Computed values

a-InGaZnO (In:Ga:Zn = 2:1:1), Ga atom (neighbours O at 1.83, 1.87, 1.87 and 1.92 Å; nearest metal In at 2.94 Å; 2.84 Å from the defect) at an O vacancy holding two H (charge +1; as two H on metals; the missing O was bonded to 1 In, 1 Ga and 1 Zn; nearest metals Zn at 1.7 Å, Ga at 2.0 Å, In at 2.3 Å, Ga at 2.8 Å and Zn at 3.6 Å) | HSE06 on r2SCAN geometries (remark: a learned potential made the glass; the structure isn't a minimum in HSE06; this form is never the stable one in HSE06) | s-orbital spin population in the atom's PAW sphere: -0.001 electrons | p-orbital spin population in the atom's PAW sphere: -0.002 electrons | d-projected spin population within the atomic PAW sphere: 0.001 electrons
θ-Al2O3 (C2/m), vacancy of Al, charge +2, spin 3/2, on the Al site with 4 O at a mean 1.77 Å, about C1 symmetry, nucleus: O with 3 Al at 1.79 to 1.93 Å, 4.73 Å from the atom with the most spin | HSE06 (remark: a lower, rearranged state exists; the state is in doubt; the ground state is unsure) | smallest-magnitude principal value of the ¹⁷O hyperfine tensor: 9.96 MHz | oxygen-17 hyperfine interaction tensor eigenvalue with the middle absolute value: 10.3 MHz | ¹⁷O A-tensor eigenvalue of largest magnitude: -64.7 MHz | A_iso^core(¹⁷O): 21.0 MHz
polar orthorhombic (Pca21) HfO2 with Mg on 3.12% of the cation sites and compensating vacancies on 1.56% of the O sites, (001) film at 0% biaxial strain, one quasi-random Hf31MgO63 cell, uniform polarization reversal with oxygen crossing the cation planes, through Pbcm | GGA-PBEsol (remark: not checked against measurements) | energy barrier for polarization reversal: 163.5 meV per formula unit | energy offset of the reversed-polarization state from the starting state, without dopant migration: -0.1 meV per formula unit | spontaneous polarization Ps (half the switched charge along c): 66.5 μC/cm2
a-InGaZnO (In:Ga:Zn = 10:1:1), In atom (bonded to 6 O; 3.31 Å from the defect) at an O vacancy holding one H (charge +1; as H on metal; the missing O was bonded to 3 In; nearest metals In at 1.9 Å, In at 2.2 Å, In at 2.8 Å, In at 3.3 Å and In at 3.6 Å) | r²SCAN (remark: not checked against measurements; a learned potential made the glass; without the cell's charged background, about 0.2 eV higher per unit of positive charge; with the core hole its sign may differ) | initial-state chemical shift of the In 1s binding energy from its mean in the defect-free film: -0.08 eV | ΔEB(In 1s, initial state) with respect to the same site in the defect-free cell: 0.19 eV